Compound  Space group  System  Method  Remark  Result
TiMoN2  P3m1  neutral N vacancy (site 2 of 4), 32-atom cell  r²SCAN  -  mean outward displacement of first-shell atoms from the defect site 0.013 Å; maximum change in position of a host atom 0.051 Å
Cs3NbO8  I-42m  neutral Cs vacancy (8-fold site), 48-atom cell, from the pure elements  r2SCAN+D3(BJ)  doubtful: it includes the strain energy of another functional's geometry  E_f 4.5 eV
Li2AgSb  Cmcm  (100) surface, 12.1 Å film  PBE  -  VBM depth below vacuum 3.3 eV
NaCl-type ScC(001) surface  -  9.3 Å film  r²SCAN  -  surface energy γ 1.5 J/m^2